Simulation summary

Ba$_{2}$InGa$_{4}$Sn$_{3}$ (P$\bar{4}$m2, #115) by r²SCAN -> real part ε$_{1}$ of the complex permittivity for 633 nm light 6.9, imaginary dielectric function ε$_{2}$(633 nm) 27
Ti$_{3}$Nb$_{3}$Sb$_{2}$ (R32, #155) by r²SCAN -> real part ε$_{1}$ of the complex permittivity for 633 nm light 1.6, imaginary dielectric function ε$_{2}$(633 nm) 26